Simulation summary

MACE-MPA-0 (machine-learned potential) predicts that trigonal NiCo2Si2 (P3m1) has a lowest zone-centre optic mode frequency (negative when imaginary) of 87.18 cm-1. PET-OMAD-S (machine-learned potential) predicts that InAlTe2 (Cm) (remark: without LO-TO splitting) has a maximum zone-center phonon frequency (no LO-TO splitting) of 340 cm-1. PBEsol+U gives CrHfF6 (I4/mmm) (no spin) (remark: doubtful: it includes the strain energy of another functional's geometry) a ΔE vs. ferromagnetic start of 4413 meV per Cr atom. vdW-DF-C09 predicts that AsS2 (C2/m) (+2% uniaxial strain along [010], other dimensions held) has a hole effective mass (harmonic mean over directions) of 0.377 m₀. HSE06 predicts that rhombohedral MnGeF4 (R-3m) has a calculated bandgap of 5.15 eV. HSE06 predicts that orthorhombic LaCa3NP2 (Immm) has a calculated minimum vertical band gap of 1.527 eV. LDA gives Fe2Co5Ni (I4/mmm) (-1% uniaxial strain along [001]) a magnetic moment of 1.53 μB/atom. BEEF-vdW gives tetragonal CrHfN (P4/nmm) a V/N of 12.0 Å³/atom.